First-principles data

1. a single P adatom on bare InAs(110): HSE06//r²SCAN+rVV10 (remark: the same calculation in r2SCAN+rVV10 missed its lab check on barriers; the adatom is metastable, as it's lower once it enters or rearranges the surface; it may sink or react before it hops; probably depends on the cell's size) lowest hopping diffusion barrier 1.191 eV
2. Al/Cu(110) (single adatom): r²SCAN+rVV10 (remark: this method missed its lab check on barriers) lowest hopping diffusion barrier 0.229 eV, E$_{a}$ for hopping along the second-fastest diffusion direction 1.136 eV, adatom–surface atom exchange barrier, E$_{ex}$ 0.236 eV
3. a single Au adatom on V(110): PBEsol (remark: the same calculation in r2SCAN+rVV10 missed its lab check on barriers) lowest hopping diffusion barrier 0.299 eV
4. lone Os ad-atom directly on MgO(100), with no layer in between: HSE06//r²SCAN+rVV10 (remark: the same calculation in r2SCAN+rVV10 missed its lab check on barriers; functionals disagree on its spin) lowest hopping diffusion barrier 0.565 eV
5. single Ir adatom on 1L-WS$_{2}$: PBEsol (remark: the same calculation in r2SCAN+rVV10 missed its lab check on barriers) lowest hopping diffusion barrier 1.417 eV
6. lone Na adatom on the H-terminated diamond(111) surface, one H per top-layer C atom: HSE06//r²SCAN+rVV10 (remark: the same calculation in r2SCAN+rVV10 missed its lab check on barriers; a barrier under about 0.01 eV isn't resolved) lowest hopping diffusion barrier 0.005 eV
7. single W adatom on Ru(0001) with Cu in a quarter of its top layer: PBEsol (remark: not checked against measurements; the added element's arrangement is assumed) lowest hopping diffusion barrier 1.418 eV
8. a single Mn adatom on monolayer 1T-PtSe2: PBEsol (remark: the same calculation in r2SCAN+rVV10 missed its lab check on barriers; the adatom is metastable, as it's lower once it enters or rearranges the surface; it may sink or react before it hops; assumes that the spin changes freely along the path) lowest hopping diffusion barrier 0.314 eV
9. Ag/Pt(111) (single adatom, 3% biaxial compression): PBEsol (remark: not checked against measurements) lowest hopping diffusion barrier 0.102 eV
10. isolated Re atom on Cl–Si(111) with one Cl bonded to every outermost Si atom: rev-vdW-DF2 (remark: the same calculation in r2SCAN+rVV10 missed its lab check on barriers; it has partly or wholly broken a bond of the surface; assumes that the spin changes freely along the path) lowest hopping diffusion barrier 0.934 eV
11. isolated palladium adatom supported on monolayer hexagonal BN: PBEsol (remark: the same calculation in r2SCAN+rVV10 missed its lab check on barriers) lowest hopping diffusion barrier 0.230 eV
12. lone V ad-atom directly on InP(110), with no layer in between: r²SCAN+rVV10 (remark: this method missed its lab check on barriers; the adatom is metastable, as it's lower once it enters or rearranges the surface; it may sink or react before it hops; it lies within the top layers, so is no ordinary adatom; functionals disagree on its spin) lowest hopping diffusion barrier 0.515 eV
13. individual Au adatom on a bare ($\bar{1}$11)-oriented monoclinic HfO$_{2}$ substrate: HSE06//r²SCAN+rVV10 (remark: the same calculation in r2SCAN+rVV10 missed its lab check on barriers) lowest hopping diffusion barrier 0.288 eV, E$_{a}$ for hopping along the second-fastest diffusion direction 0.335 eV
14. C/Ta(100) (single adatom): PBEsol (remark: the same calculation in r2SCAN+rVV10 missed its lab check on barriers) lowest hopping diffusion barrier 2.007 eV
15. Mg/W(211) (single adatom): RPBE (remark: the same calculation in r2SCAN+rVV10 missed its lab check on barriers) lowest hopping diffusion barrier 0.233 eV, E$_{a}$ for hopping along the second-fastest diffusion direction 0.994 eV
16. lone Ag ad-atom directly on RuAl(110), with no layer in between: RPBE (remark: the same calculation in r2SCAN+rVV10 missed its lab check on barriers) lowest hopping diffusion barrier 0.207 eV
17. isolated Ti adatom on clean wurtzite ZnO(10$\bar{1}$0): HSE06//r²SCAN+rVV10 (remark: the same calculation in r2SCAN+rVV10 missed its lab check on barriers; the adatom is metastable, as it's lower once it enters or rearranges the surface; it may sink or react before it hops; the program warned about an electronic state) lowest hopping diffusion barrier 0.681 eV
18. single adsorbed titanium atom on (111)-oriented aluminum strained 1.5% in biaxial tension: r²SCAN+rVV10 (remark: not checked against measurements) lowest hopping diffusion barrier 0.168 eV, adatom–surface atom exchange barrier, E$_{ex}$ 0.730 eV
19. single In adatom on bare Ti-terminated TiN(111): r²SCAN+rVV10 (remark: this method missed its lab check on barriers; the program warned about an electronic state; the slab's magnetism may be an artefact) lowest hopping diffusion barrier 0.078 eV
20. Pt/Ti(0001) (single adatom, 3% biaxial compression): r²SCAN+rVV10 (remark: not checked against measurements; probably depends on the cell's size; the clean slab's structure differs between functionals) lowest hopping diffusion barrier 0.229 eV
21. lone Au ad-atom directly on RuO$_{2}$(110), with no layer in between: r²SCAN+rVV10 (remark: this method missed its lab check on barriers; the slab's magnetism may be an artefact) lowest hopping diffusion barrier 0.325 eV
22. a single Zr adatom on bare anatase TiO2(101): r²SCAN+rVV10 (remark: this method missed its lab check on barriers; the adatom is metastable, as it's lower once it enters or rearranges the surface; the program warned about an electronic state; assumes that the spin changes freely along the path) lowest hopping diffusion barrier 1.935 eV
23. Ru/Ag(111) (single adatom, 3% biaxial compression): RPBE (remark: not checked against measurements) lowest hopping diffusion barrier 0.044 eV
24. Si/Pd(111) (single adatom): r²SCAN+rVV10 (remark: this method missed its lab check on barriers; the slab's magnetism may be an artefact) lowest hopping diffusion barrier 0.256 eV